DFT results

When the product complex of the gas-phase ligand exchange Ru(CH3)Cp(CO)2 + AlCl3 → RuCpCl(CO)2 + Al(CH3)Cl2 (singlet state) is calculated with ωB97X-D3(BJ), the entropy relative to the separated reactants at 298 K and 1 bar is -164.7 J/(mol K) and the q_Hirshfeld (first reactant fragment) is 0.31 e.
When the reactant complex of the gas-phase ligand exchange Hf(N(CH3)2)4 + Al(CH3)2Cl → Hf(N(CH3)2)3Cl + Al(N(CH3)2)(CH3)2 (singlet state) is calculated with ωB97X-D3(BJ), the entropy relative to the separated reactants at 298 K and 1 bar is -233.5 J/(mol K), the Hf–C distance for the extra bond between the two reactants is 2.80 angstrom, the Mayer bond order of the additional Hf–C bond between the two reactants is 0.24 and the q_Hirshfeld (first reactant fragment) is 0.18 e.
When a reaction intermediate of Ru(CH2CHCH2)2 + Si2H6 → Ru(CH2CHCH2)2(SiH3)2 (oxidative addition, gas phase) (total spin 0, having both the existing and the new bonds) is calculated with ωB97X-D3(BJ), the entropy relative to the separated reactants at 298 K and 1 bar is -192.0 J/(mol K), the Ru–H distance for the extra bond between the two reactants is 1.72 angstrom, the Mayer bond order of the additional Ru–H bond between the two reactants is 0.34 and the q_Hirshfeld (first reactant fragment) is 0.10 e.
When the product complex of the gas-phase ligand exchange Ta(CH3O)5 + Al(CH3)3 → Ta(CH3O)4(CH3) + Al(CH3O)(CH3)2 (singlet) is calculated with ωB97X-D3(BJ), the entropy relative to the separated reactants at 298 K and 1 bar is -207.7 J/(mol K), the O–Al distance for the extra bond between the two reactants is 1.83 angstrom, the Mayer bond order of the additional O–Al bond between the two reactants is 0.64 and the q_Hirshfeld (first reactant fragment) is 0.16 e.